With DFT-r2SCAN, we obtain for tetragonal Zn₂SnS₄ in I4̄ a min. optical phonon freq. at Γ (imag. as negative) of 94.31 cm⁻¹, a relative permittivity εr (electronic contribution, averaged over directions) of 5.716 and a mean long-wavelength refractive index of 2.391. With DFT-HSE06, we obtain for rhombohedral Cs₂RbMg₃H₉ in R3̄m (uniaxial strain ε = -2% along [112̄0]) a calculated direct band gap of 4.477 eV, a strain energy per atom of 0.958 meV atom⁻¹ and a stress along the uniaxial loading direction (positive for tension) of -0.959 GPa. With DFT-PBEsol, we obtain for rhombohedral CaCd₂Zn₂Te₅ in R3m (uniaxial strain ε = -1.5% along [0001]) (remark: without LO-TO splitting) a highest-frequency Γ mode without LO–TO splitting of 233 cm⁻¹. Calculations on Mg2Sc2S2Se3 in P-3m1 (on the lattice of Mg2Ga2S2Se3) with PET-OMat-S+D3(BJ) (machine-learned potential) (remark: without LO-TO splitting) yield a highest-frequency Γ mode without LO–TO splitting of 497 cm⁻¹. Calculations on monoclinic Y₂ScAlO₆ in C2/m with DFT-r2SCAN yield a mean atomic volume of 11.3 Å³/atom. Calculations on monoclinic Cd₂HgSe₃ in Cc ((001)-plane biaxial strain: +1.5%) with DFT-r2SCAN yield a min. optical phonon freq. at Γ (imag. as negative) of 24.42 cm⁻¹. With HLE17, we obtain for Al4AsSb3 in P-4m2 (+2% uniaxial strain along [100], other dimensions held) a calculated direct band gap of 1.275 eV. With DFT-HSE06, we obtain for tetragonal WV₂Cr in P4mm a mean density of states in a window of roughly ±0.4 eV centred on EF of 0.708 states/eV per atom. Calculations on rhombohedral ScVN₂ in R3̄m with DFT-PBEsol (remark: without LO-TO splitting) yield a highest-frequency Γ mode without LO–TO splitting of 652 cm⁻¹. Calculations on monoclinic TaNbVN₃ in Cm with r2SCAN+SOC yield a formation energy from the elements of -1.30 eV/atom. With DFT-HSE06, we obtain for orthorhombic Ti₇Cr in Cmmm a min. optical phonon freq. at Γ (imag. as negative) of -35.61 cm⁻¹. With DFT (LDA), we obtain for HgMg3TeSe3 in Amm2 a bulk modulus of 48 GPa. Calculations on Ga4Te3Se3 in P1 (at 2 GPa) with DFT-PBEsol (remark: doubtful) yield a static dielectric constant of 14.5. Calculations on triclinic KGaSiSeS₃ in P1 with DFT-PBEsol yield a static dielectric constant of 7.8. With DFT (LDA), we obtain for tetragonal BaPtSn₃ in I4mm a mean atomic volume of 25.7 Å³/atom. Calculations on rhombohedral Sr₂Au₃Ge in R3̄m with MACE-MPA-0 (machine-learned potential) yield a mean atomic volume of 23.4 Å³/atom. With rev-vdW-DF2, we obtain for B2 MnPd in Pm-3m (-1.2% biaxial strain in the (001) plane) (remark: not the ground state) a calculated band-gap energy of 0.00 eV. In experiments on unstrained MnPd (P4/mmm), the band gap is 0 eV (metallic, no gap). With mBEEF, we obtain for rhombohedral Sn₃S₂SeTe₃ in R3 (remark: doubtful: it includes the strain energy of another functional's geometry) a formation energy from the elements of -0.11 eV/atom. Calculations on monoclinic Cu₂CdSnTeS₃ in Cm with DFT-r2SCAN yield a mean atomic volume of 23.2 Å³/atom. Calculations on orthorhombic BaPtCdSn₂ in Imm2 with optB88-vdW yield a mean density of states in a window of roughly ±0.2 eV centred on EF of 0.472 states/eV per atom. Calculations on Ti5Al in Cmmm with DFT-PBEsol yield a mean atomic volume of 16.3 Å³/atom. With DFT (LDA), we obtain for tetragonal SrAuBi in I4₁md (remark: doubtful: it includes the strain energy of another functional's geometry) a formation energy from the elements of -0.65 eV/atom. With PET-OMat-S (machine-learned potential), we obtain for tetragonal ScPtAg₂ in P4/mmm (at 10 GPa) a mean atomic volume of 16.6 Å³/atom. Calculations on Ti₂SiC MAX phase with OFR2 yield a formation energy from the elements of -0.88 eV/atom. With DFT-r2SCAN, we obtain for MnNi3Ga2 in P-3m1 (-0.75% biaxial strain in the (0001) plane) a mean density of states in a window of roughly ±0.2 eV centred on EF of 0.585 states/eV per atom, a degree of spin polarisation around EF of -28.80 %, a maximum site-projected spin moment of 3.785 μB, a strain energy per atom of 1.521 meV atom⁻¹ and a mean in-plane stress σ∥ (positive = tensile) of -2.771 GPa. Calculations on rhombohedral BaCaAuGa in R3m with DFT-r2SCAN yield a mean atomic volume of 34.5 Å³/atom. With DFT (LDA), we obtain for Ca3Sr3As4P2 in P-62m (remark: doubtful) a mean density of states in a window of roughly ±0.4 eV centred on EF of 0.105 states/eV per atom. Calculations on Ba2NiAgAs2 in P-6m2 with DFT-r2SCAN yield a formation energy from the elements of -0.83 eV/atom. With DFT-HSE06, we obtain for tetragonal LaYCdZn in P4mm a θD from elastic constants of 222.6 K. With DFT-HSE06, we obtain for tetragonal YAl₃N₄ in I4̄2m (in the YGa₃N₄ lattice) a calculated band-gap energy of 3.63 eV. Calculations on MoPt2 in Immm (+1.6% biaxial strain in the (100) plane, other dimensions held) with DFT-r2SCAN yield a nearest-neighbor distance averaged over all atoms of 2.752 Å, a shortest center-to-vertex distance in the Mo coordination polyhedron of 2.760 Å and a longest Mo bond length in the first coordination shell of 2.845 Å. Calculations on tetragonal LaNiO₂ in P4/mmm ((001)-plane biaxial strain: -2.4%) with DFT (LDA) yield a net magnetization of 0.00 Bohr magnetons per atom.